| Compound | Space group | Theory | Migration barrier for Cu by vacancies along the easiest path, by HSE06 [eV] |
|---|---|---|---|
| Lu₂Cu₂O₅ | Pna2₁, #33 | HSE06 (on a learned potential's structures, which DFT didn't relax again where its forces were small, with any size correction from that potential's own relaxations, and in HSE06's lattice) | 1.35 |